Simulation summary

crystal; space group; system; theory; remark; result
BaGaGeH; P3m1; hole carriers; HSE06 + SOC; -; "Seebeck coefficient at 600 K (doping 1e+18 per cm³) 506 μV/K; Seebeck coefficient at 600 K (doping 1e+19 per cm³) 318 μV/K; Seebeck coefficient at 600 K (doping 1e+20 per cm³) 168 μV/K; Seebeck coefficient at 600 K (doping 1e+21 per cm³) 82 μV/K"
AuTe2I; Pmma; hole carriers; r²SCAN + SOC; The undoped crystal's own electrons and holes change the coefficient by 10 μV/K or more up to 10²⁰ per cm³ at 300 K, up to 10²⁰ at 600 K and up to 10²⁰ at 900 K, and the second set's often at heavier doping and lower temperature too. Those values hang on the overlap, and on giving electrons and holes the same relaxation time. r2SCAN can close a real gap. HSE06 gives these bands no gap; "Seebeck coefficient at 600 K (doping 1e+18 per cm³) 6 μV/K; Seebeck coefficient at 600 K (doping 1e+19 per cm³) 7 μV/K; Seebeck coefficient at 600 K (doping 1e+20 per cm³) 16 μV/K; Seebeck coefficient at 600 K (doping 1e+21 per cm³) 42 μV/K"
Cu3PO4; P-3m1; hole carriers; HSE06 + SOC; -; "Seebeck coefficient at 600 K (doping 1e+18 per cm³) 834 μV/K; Seebeck coefficient at 600 K (doping 1e+19 per cm³) 636 μV/K; Seebeck coefficient at 600 K (doping 1e+20 per cm³) 438 μV/K; Seebeck coefficient at 600 K (doping 1e+21 per cm³) 242 μV/K"
Ag4(SO4)Te; P213; electrons; HSE06 + SOC; -; "Seebeck coefficient at 600 K (doping 1e+18 per cm³) -445 μV/K; Seebeck coefficient at 600 K (doping 1e+19 per cm³) -252 μV/K; Seebeck coefficient at 600 K (doping 1e+20 per cm³) -93 μV/K"
Sn2O3; C2/m; hole carriers; HSE06 + SOC; -; "Seebeck coefficient at 600 K (doping 1e+18 per cm³) 704 μV/K; Seebeck coefficient at 600 K (doping 1e+19 per cm³) 505 μV/K; Seebeck coefficient at 600 K (doping 1e+20 per cm³) 308 μV/K; Seebeck coefficient at 600 K (doping 1e+21 per cm³) 120 μV/K"
Cu2CdSiTeSe3; Cm; negative charge carriers (e⁻); HSE06 + SOC; -; "Seebeck coefficient at 600 K (doping 1e+18 per cm³) -340 μV/K; Seebeck coefficient at 600 K (doping 1e+19 per cm³) -164 μV/K; Seebeck coefficient at 600 K (doping 1e+20 per cm³) -80 μV/K"
AlRhO3; P63/mmc; holes; r²SCAN + SOC; The holes are so heavy that they may hop rather than move in bands, which the calculation assumes; "Seebeck coefficient at 600 K (doping 1e+18 per cm³) 887 μV/K; Seebeck coefficient at 600 K (doping 1e+19 per cm³) 689 μV/K; Seebeck coefficient at 600 K (doping 1e+20 per cm³) 490 μV/K; Seebeck coefficient at 600 K (doping 1e+21 per cm³) 292 μV/K"
ordered Hf0.5Ti0.5O2; I-4m2; hole carriers; HSE06 + SOC; -; "Seebeck coefficient at 600 K (doping 1e+18 per cm³) 772 μV/K; Seebeck coefficient at 600 K (doping 1e+19 per cm³) 573 μV/K; Seebeck coefficient at 600 K (doping 1e+20 per cm³) 376 μV/K; Seebeck coefficient at 600 K (doping 1e+21 per cm³) 191 μV/K"
NbO2; P2/c; negative charge carriers (e⁻); r²SCAN + SOC; The undoped crystal's own electrons and holes change the coefficient by 10 μV/K or more up to 10²¹ per cm³ at 300 K, up to 10²¹ at 600 K and up to 10²¹ at 900 K, and the second set's often at heavier doping and lower temperature too. Those values, of which some even have their sign reversed, hang on the overlap, and on giving electrons and holes the same relaxation time. r2SCAN can close a real gap; "Seebeck coefficient at 600 K (doping 1e+18 per cm³) 1 μV/K; Seebeck coefficient at 600 K (doping 1e+19 per cm³) 1 μV/K; Seebeck coefficient at 600 K (doping 1e+20 per cm³) -1 μV/K; Seebeck coefficient at 600 K (doping 1e+21 per cm³) -20 μV/K"
AgCSO3F3; R-3; hole carriers; r²SCAN + SOC; -; "Seebeck coefficient at 600 K (doping 1e+18 per cm³) 740 μV/K; Seebeck coefficient at 600 K (doping 1e+19 per cm³) 542 μV/K; Seebeck coefficient at 600 K (doping 1e+20 per cm³) 343 μV/K; Seebeck coefficient at 600 K (doping 1e+21 per cm³) 143 μV/K"
Tl2PtCl6; Fm-3m; negative charge carriers (e⁻); r²SCAN + SOC; -; "Seebeck coefficient at 600 K (doping 1e+18 per cm³) -627 μV/K; Seebeck coefficient at 600 K (doping 1e+19 per cm³) -429 μV/K; Seebeck coefficient at 600 K (doping 1e+20 per cm³) -237 μV/K; Seebeck coefficient at 600 K (doping 1e+21 per cm³) -79 μV/K"
PbSe; Cmcm; negative charge carriers (e⁻); r²SCAN + SOC; The undoped crystal's own electrons and holes change the coefficient by 10 μV/K or more up to 10¹⁹ per cm³ at 900 K, and the second set's often at heavier doping and lower temperature too. Those values hang on the gap, and on giving electrons and holes the same relaxation time. r2SCAN usually makes a gap too narrow. HSE06 gives these bands a gap of 0.88 eV; "Seebeck coefficient at 600 K (doping 1e+18 per cm³) -575 μV/K; Seebeck coefficient at 600 K (doping 1e+19 per cm³) -386 μV/K; Seebeck coefficient at 600 K (doping 1e+20 per cm³) -214 μV/K; Seebeck coefficient at 600 K (doping 1e+21 per cm³) -82 μV/K"
CdSe; P63mc; hole carriers; HSE06 + SOC; -; "Seebeck coefficient at 600 K (doping 1e+18 per cm³) 595 μV/K; Seebeck coefficient at 600 K (doping 1e+19 per cm³) 397 μV/K; Seebeck coefficient at 600 K (doping 1e+20 per cm³) 205 μV/K; Seebeck coefficient at 600 K (doping 1e+21 per cm³) 68 μV/K"
ordered In0.5Al0.5Se; I4/mcm; negative charge carriers (e⁻); HSE06 + SOC; -; "Seebeck coefficient at 600 K (doping 1e+18 per cm³) 0 μV/K; Seebeck coefficient at 600 K (doping 1e+19 per cm³) -1 μV/K; Seebeck coefficient at 600 K (doping 1e+20 per cm³) -18 μV/K"
KTlCl4; I41/a; negative charge carriers (e⁻); HSE06 + SOC; -; "Seebeck coefficient at 600 K (doping 1e+18 per cm³) -534 μV/K; Seebeck coefficient at 600 K (doping 1e+19 per cm³) -338 μV/K; Seebeck coefficient at 600 K (doping 1e+20 per cm³) -159 μV/K; Seebeck coefficient at 600 K (doping 1e+21 per cm³) -58 μV/K"
Zr2TiSe6; C2/m; hole carriers; r²SCAN + SOC; The undoped crystal's own electrons and holes change the coefficient by 10 μV/K or more up to 10¹⁹ per cm³ at 300 K, up to 10²⁰ at 600 K and up to 10²⁰ at 900 K, and the second set's often at heavier doping and lower temperature too. Those values hang on the gap, and on giving electrons and holes the same relaxation time. r2SCAN usually makes a gap too narrow. HSE06 gives these bands a gap of 0.47 eV; "Seebeck coefficient at 600 K (doping 1e+18 per cm³) 54 μV/K; Seebeck coefficient at 600 K (doping 1e+19 per cm³) 86 μV/K; Seebeck coefficient at 600 K (doping 1e+20 per cm³) 157 μV/K; Seebeck coefficient at 600 K (doping 1e+21 per cm³) 60 μV/K"
Al4(P2S6)3; C2; electrons; HSE06 + SOC; -; "Seebeck coefficient at 600 K (doping 1e+18 per cm³) -647 μV/K; Seebeck coefficient at 600 K (doping 1e+19 per cm³) -450 μV/K; Seebeck coefficient at 600 K (doping 1e+20 per cm³) -256 μV/K; Seebeck coefficient at 600 K (doping 1e+21 per cm³) -92 μV/K"
Ruddlesden-Popper Sr2HfO4; I4/mmm; hole carriers; r²SCAN + SOC; -; "Seebeck coefficient at 600 K (doping 1e+18 per cm³) 781 μV/K; Seebeck coefficient at 600 K (doping 1e+19 per cm³) 583 μV/K; Seebeck coefficient at 600 K (doping 1e+20 per cm³) 386 μV/K; Seebeck coefficient at 600 K (doping 1e+21 per cm³) 199 μV/K"
RhBO3; R-3c; negative charge carriers (e⁻); HSE06 + SOC; -; "Seebeck coefficient at 600 K (doping 1e+18 per cm³) -782 μV/K; Seebeck coefficient at 600 K (doping 1e+19 per cm³) -584 μV/K; Seebeck coefficient at 600 K (doping 1e+20 per cm³) -388 μV/K; Seebeck coefficient at 600 K (doping 1e+21 per cm³) -204 μV/K"
Ca4BiSbO; I4mm; electrons; HSE06 + SOC; -; "Seebeck coefficient at 600 K (doping 1e+18 per cm³) -438 μV/K; Seebeck coefficient at 600 K (doping 1e+19 per cm³) -246 μV/K; Seebeck coefficient at 600 K (doping 1e+20 per cm³) -100 μV/K"
Cu2ZnSiSe2S2; C2; holes; HSE06 + SOC; -; "Seebeck coefficient at 600 K (doping 1e+18 per cm³) 668 μV/K; Seebeck coefficient at 600 K (doping 1e+19 per cm³) 471 μV/K; Seebeck coefficient at 600 K (doping 1e+20 per cm³) 283 μV/K; Seebeck coefficient at 600 K (doping 1e+21 per cm³) 139 μV/K"
TeSe2; R-3m; hole carriers; r²SCAN + SOC; The undoped crystal's own electrons and holes change the coefficient by 10 μV/K or more up to 10¹⁹ per cm³ at 300 K, up to 10²⁰ at 600 K and up to 10²⁰ at 900 K, and the second set's often at heavier doping and lower temperature too. Those values, of which some even have their sign reversed, hang on the gap, and on giving electrons and holes the same relaxation time. r2SCAN usually makes a gap too narrow. HSE06 gives these bands a gap of 0.25 eV; "Seebeck coefficient at 600 K (doping 1e+18 per cm³) -1 μV/K; Seebeck coefficient at 600 K (doping 1e+19 per cm³) 141 μV/K; Seebeck coefficient at 600 K (doping 1e+20 per cm³) 340 μV/K; Seebeck coefficient at 600 K (doping 1e+21 per cm³) 173 μV/K"
RuAl2; Fddd; negative charge carriers (e⁻); r²SCAN + SOC; The undoped crystal's own electrons and holes change the coefficient by 10 μV/K or more up to 10¹⁹ per cm³ at 300 K, up to 10²⁰ at 600 K and up to 10²⁰ at 900 K, and the second set's often at heavier doping and lower temperature too. Those values, of which some even have their sign reversed, hang on the gap, and on giving electrons and holes the same relaxation time. HSE06 gives these bands a gap of 0.58 eV; "Seebeck coefficient at 600 K (doping 1e+18 per cm³) 102 μV/K; Seebeck coefficient at 600 K (doping 1e+19 per cm³) 16 μV/K; Seebeck coefficient at 600 K (doping 1e+20 per cm³) -282 μV/K; Seebeck coefficient at 600 K (doping 1e+21 per cm³) -155 μV/K"
C10H12O14Y2; P-1; holes; r²SCAN + SOC; The holes are so heavy that they may hop rather than move in bands, which the calculation assumes; "Seebeck coefficient at 600 K (doping 1e+18 per cm³) 725 μV/K; Seebeck coefficient at 600 K (doping 1e+19 per cm³) 527 μV/K; Seebeck coefficient at 600 K (doping 1e+20 per cm³) 328 μV/K; Seebeck coefficient at 600 K (doping 1e+21 per cm³) 125 μV/K"